First-principles data

amorphous In-Ga-Zn oxide (In:Ga:Zn = 1:3:6), Zn atom (bonded to 4 O; 3.75 Å from the defect) at an O vacancy with one H 4.2 Å away (charge -1; as H on metal; the missing O was bonded to 1 Ga and 3 Zn; the metals nearest to the vacant site are Zn at 1.4 Å, Zn at 1.4 Å, Zn at 1.6 Å, Zn at 3.4 Å and Zn at 3.4 Å) / r2SCAN meta-GGA (remark: such values missed their lab check; a learned potential made the glass; metals trap two of the electrons, and in HSE06 such forms are almost never as stable as charge +1) / zinc-67 quadrupolar coupling C_Q 21.4 MHz / asymmetry parameter η of the electric field gradient tensor 0.09
Si-H bond oxidation by HO2⁻ in water (Si cluster model SiH(SiH3)2-H), multistep oxidation in 1 M etchant with 6 extra explicit solvent waters / ωB97M-V/SMD//B3LYP-D4 (remark: this method missed its lab check) / relative Gibbs energy of the pre-reactive complex (25 °C, separated reactants as zero) 21.9 kJ mol⁻¹ / relative Gibbs energy of TS1 (Si-O formation, 25 °C, separated reactants taken as zero) 37.2 kJ mol⁻¹ / ΔG(INT) vs. separated reactants (adduct, 25 °C) 24.4 kJ mol⁻¹ / ΔG(isolated reactants → TS2) at 25 °C (H-O forms while Si-H and O-O break in TS2) 87.7 kJ mol⁻¹ / Gibbs free energy of the product complex relative to the separated reactants at 25 °C -405.9 kJ mol⁻¹
zinc-blende gallium monophosphide [F-43m, cubic], magnesium–oxygen complex (Mg_Ga–O_P), charge -1, spin 1/2, about Cs symmetry, nucleus: P with 4 Ga at 2.35 to 2.37 Å, 2.36 Å from the atom with the most spin, mean of 2 alike / DD-PBE0 on HSE06 geometries / Voronoi atomic spin population ρ 0.066 electrons
V_S + 2H defect close to the a-HfO2/1L-MoS2 interface, 1.5 Å from interface 1 in monolayer MoS2 / HISS (remark: one site in one model; a nearby site is lower; a lower state of another sort isn't counted; a broken-symmetry spin state; its depth differs with its charge; not checked against measurements) / binding energy of 2 H relative to free atoms (positive = bound), in charge state -1 before and after 5.33 eV
zircon (ZrSiO4), phosphorus–phosphorus complex (P_Si–P_Si), charge 0, atom: O with 1 P at 1.55 Å and 2 Zr at 2.21 to 2.37 Å, 1.5 Å from the defect / PBEsol ΔSCF on r²SCAN geometries (remark: such values missed their lab check) / O 1s XPS chemical shift relative to the defect-free host 1.08 eV
hydroxylated, reconstructed tetragonal SrTiO3(001) with a SrO termination, twofold Sr-bridging OH and lattice OH, following replacement of 5.0 OH per nm² by Br, surface area of 1.21 nm² per cell / r²SCAN+rVV10 (remark: a rebuilt layer, which a real surface needn't reach) / number of cleaved back bonds in the supercell 4
the reactant complex of the gas-phase silylation MoI4 + Si2H6 → Mo(SiH3)I3 + SiH3I, triplet / PBE0-D3(BJ)//ωB97X-D3(BJ) (remark: not checked against measurements) / relative enthalpy ΔH at 298 K (isolated reactants taken as zero) -13.3 kJ mol⁻¹
amorphous In-Ga-Zn oxide (In:Ga:Zn = 3:1:2), O atom (neighbours Ga at 1.83 Å (which has 4 O), In at 2.11 Å (5 O), Zn at 2.18 Å (4 O), In at 2.33 Å (6 O); 1.65 Å from the defect) at an O vacancy (charge +2; the missing O was bonded to 1 In, 2 Ga and 1 Zn; nearest metals Zn at 2.2 Å, Ga at 2.3 Å, Ga at 2.4 Å, In at 2.5 Å and Zn at 3.4 Å) / HSE06 on r²SCAN geometries (remark: such values missed their lab check; a learned potential made the glass) / ¹⁷O C_Q 3.78 MHz / asymmetry parameter η of the electric field gradient tensor 0.54
the gas-phase silylation Rh(hfac)(CO)2 + SiH2Cl2 → Rh(SiHCl2)(CO)2 + Hhfac, Hhfac: hexafluoroacetylacetone (enol), hfac: hexafluoroacetylacetonate / r²SCAN-D4//ωB97X-D3(BJ) (remark: not checked against measurements) / 298 K enthalpy of the transition structure for elementary step 1 of 2 on the singlet PES relative to infinitely separated reactants 38.2 kJ mol⁻¹
Re5 adsorbed on clean wurtzite ZnO(10-10), lowest-energy geometry found, no chemical reaction with the support / rev-vdW-DF2 (remark: the same calculation in r2SCAN+rVV10 missed its lab check; rests on an intact structure that is metastable against reacting with the surface) / binding energy per atom relative to isolated adatoms (positive = bound) 3.47 eV / energy required to detach a single atom from the cluster onto the bare surface as an isolated adatom 4.27 eV / E_form per atom (vs. bulk metal) 2.73 eV / average binding energy per atom of the supported cluster, free-atom reference (positive = bound) 5.35 eV / binding energy relative to separate adsorbed clusters of 3 and 2 atoms (positive if bound) 4.71 eV
diamond (carbon), sulfur–carbon complex (S_C–C_i), charge +1, spin 1/2, about C1 symmetry, nucleus: C with 3 C at 1.33 to 1.47 Å and 1 S at 1.73 Å, part of the defect, 1.33 Å from the atom with the most spin / PBEsol on HSE06 geometries / carbon-13 contact hyperfine coupling -19.7 MHz / ¹³C anisotropic hyperfine parameter b (A∥ = a + 2b) -2.58 MHz / Voronoi atomic spin population ρ 0.009 electrons
MgO [Fm-3m], N on O's site next to a vacancy of Mg, charge +1, spin 1, about Cs symmetry, nucleus: O with 6 Mg at 2.07 to 2.15 Å, 3.95 Å from the atom with the most spin, mean of 2 alike / r²SCAN on HSE06 geometries / ¹⁷O NQCC 0.54 MHz / Voronoi atomic spin population ρ 0.004 electrons
Al2O3-covered 4H-SiC(0001), Al atom (bonded to 1 H at 1.76 Å and 4 O at 1.78 to 1.96 Å; bonded to the added H; 1.6 Å into the amorphous Al2O3 from the interface at the Si face (0001) of 4H-SiC) at interstitial H (charge -1; 2.8 Å into the amorphous Al2O3 from the interface at the Si face (0001) of 4H-SiC) in a stack / PBEsol ΔSCF on HSE06 geometries (remark: atoms' shifts narrowly missed their lab check; one small model of the interface; includes a wider rearrangement of the stack; atoms move off their sites; the frozen core made Al's shifts 12% off in test molecules) / ΔE_B(Al 2p) referenced to the average line position inside the a-Al2O3 layer without the defect -0.94 eV / initial-state (IS) core-level shift ΔE_IS of Al 2p, with the mean binding energy inside the defect-free amorphous Al2O3 taken as zero -0.63 eV / final-state term in ΔE_B(Al 2p), taking the interior mean of the defect-free amorphous Al2O3 as zero -0.31 eV
equilibrium [In(C3H2O4)2(H2O)2]⁻ + C3H2O4²⁻ ⇌ [In(C3H2O4)3]³⁻ + 2 H2O in aqueous solution, ligand, in any protonation state: malonate / LC-ωPBE-D3(BJ)/SMD//B3LYP-D4 with no outer waters (remark: the same calculation in ωB97M-V/SMD missed its lab check; the method's mean absolute error on like measurements is 10.4 log units; a structure keeps a stray imaginary mode) / decadic logarithm of the complexation constant at 25 °C 12.0
a free-standing (101) film of 8 cation layers cut from monoclinic (P21/c) HfO2, with 3 H2O taken up on each face per 41 Å² cell / one-shot HSE06 on r²SCAN+rVV10 orbitals and geometries (remark: this method missed its lab check; sensitive to the arrangement of H; the k-mesh can miss a band edge) / ionisation energy from the bulk band edge (mean of both faces) 6.81 eV
BBr3 + GeH4 → BHBr2 + GeH3Br (gas-phase ligand exchange) / PBE0-D3(BJ)//ωB97X-D3(BJ) (remark: not checked against measurements) / H(products) − H(reactants) at 298 K -9.9 kJ mol⁻¹